First-principles data

With HSE06-D3(BJ)//r2SCAN+rVV10, we obtain for the reaction O-H* + O-WF5* → (O)2WF4* + HF (later ligand exchange; following O-H* + WF6 → O-WF5* + HF; the grafted W is bonded to two O of the surface) on hydroxylated monoclinic-phase HfO2(-111) at 2.3 terminal plus 2.3 bridging OH per nm² (1.31 nm² surface cell) a lowest unoccupied orbital energy of the slab on the vacuum scale after the step, once any gaseous product has left of -4.30 eV. Calculations on the etch step (*O)3SiF + HF(g) + HF(g) → (*O)2SiF2 + *OH + HF(g) (HF breaking the Si-O back bond, with a second HF as the proton's relay) on amorphous SiO2 with 4.1 × 10¹⁴ F atoms/cm² (at the silicon atom that originally has one 1.56 Å Si-F bond and 1.61, 1.62 and 1.64 Å Si-O bonds, losing the 1.64 Å bond, 1.45 nm² per cell) with HSE06-D3(BJ)//r2SCAN+rVV10 (remark: one edge is a state of the slab's back; one patch of a glass that a learned potential made; one site of one small amorphous model; the surface is metastable, as it has a lower form) yield a lowest unoccupied orbital energy ε_LUMO of the slab relative to E_vac (post-step, any volatile product removed) of -2.23 eV. Calculations on the reaction Si-H* + B(OEt)3 → Si-B(OEt)2* + EtOH (ligand exchange on a hydrogen-ended surface) on H-saturated Si(100)-2×1 (two H per dimer, one on each Si) (1.18 nm² surface cell) with HSE06-D3(BJ)//r2SCAN+rVV10 (remark: its k-points omit Γ, so the gap may be too wide) yield a lowest unoccupied orbital energy of the slab on the vacuum scale after the step, once any gaseous product has left of -2.85 eV. Calculations on the etch step (*C)3Si• + CHF3(g) → (*C)3SiF + CHF2(g) (the dangling bond taking F from CHF3) on (0001) face of 4H-SiC with one hydrogen atom bonded to every surface silicon atom (0.98 nm² supercell) with HSE06-D3(BJ)//r2SCAN+rVV10 (remark: on the hexagonally stacked one of this polytype's two terraces) yield a lowest unoccupied orbital energy ε_LUMO of the slab relative to E_vac (post-step, any volatile product removed) of -3.29 eV.